Simulation summary

At the DFT-r2SCAN level, Cd3Ni4Si (space group P4/mmm) (at 9 GPa) shows a volume per atom of 13.0 Å3/atom. According to DFT-r2SCAN, tetragonal ErIrSi3 (space group #107) (under uniaxial strain of -1.6% in the [001] direction) has a density of states N(E) averaged over approximately EF ± 0.2 eV of 1.108 states/eV per atom, a spin polarization near EF of -78.57 %, a maximum site-projected spin moment of 2.569 Bohr magnetons, an E(ε) − E(0) of 2.532 meV per atom and an axial stress under uniaxial loading (tensile positive) of -2.917 GPa. According to BEEF-vdW, rhombohedral CoSnO3 (space group #148) (under uniaxial strain of -3% in the [0001] direction) has a maximum site-projected spin moment of 2.611 Bohr magnetons, an E(ε) − E(0) of 5.431 meV per atom and an axial stress under uniaxial loading (tensile positive) of -4.619 GPa. According to DFT-r2SCAN, rhombohedral CoAgCu3 (space group #160) (ε_biax = -3% in the (0001) plane) has a magnetic moment per atom of 0.36 Bohr magnetons per atom. According to DFT-r2SCAN, Ba3SrZn3F14 (space group P31m) has an electron band mass of 0.58 m_0. At the vdW-DF2 level, rhombohedral GaAl4P2As3 (space group #160) (remark: doubtful: it includes the strain energy of another functional's geometry) shows a formation energy per atom of -0.66 eV per atom. According to DFT-PBEsol, tetragonal Cs2NaFeClF5 (space group #107) has a maximum site-projected spin moment of 4.071 Bohr magnetons. At the WC level, rhombohedral CaZnGe2O6 (space group #148) shows a direction-averaged hole mass mh (harmonic mean) of 2.074 m_0. According to DFT-r2SCAN, monoclinic IrSbP (space group #14) (under biaxial strain of +1.6% in the (001) plane, other dimensions fixed) has a calculated band gap of 1.03 eV. According to PET-OMat-S (machine-learned potential), Pd3InSn2 (space group P-6m2) (at 4 GPa) has a volume per atom of 20.2 Å3/atom. At the DFT-PBEsol level, cubic Hf2Co6C (space group #225) shows a formation energy per atom of -0.44 eV per atom. According to DFT-PBEsol, Lu2Pd5PtSi (space group Cm) has a volume per atom of 16.7 Å3/atom. At the rVV10 level, monoclinic C6H4Te4 (space group #14) (remark: doubtful: the gap is so narrow that the bands may be inverted) shows an electron band mass of 0.92 m_0. At the r2SCAN-L level, orthorhombic MgNi2Si2 (space group #63) shows a density of states N(E) averaged over approximately EF ± 0.4 eV of 0.346 states/eV per atom. At the rev-vdW-DF2 level, orthorhombic Hf4Ag3PdCu4 (space group #65) (remark: doubtful: it includes the strain energy of another functional's geometry) shows a formation energy per atom of -0.19 eV per atom. At the r2SCAN+D3(BJ) level, monoclinic TiTa3SSe7 (space group #6) shows an average nearest-neighbor distance at the 6-coordinate Ta site of 2.577 Å.